## ScNi2Al2 (100) (space group P4/nmm), t_film = 3.8 Å
PBEsol+DMFT results
maximum dynamically screened moment of a d shell in the paramagnetic state: 0.025 μ_B
largest instantaneous d-shell moment m_inst: 0.953 μ_B
quasi-particle mass in units of the bare band mass: 1.070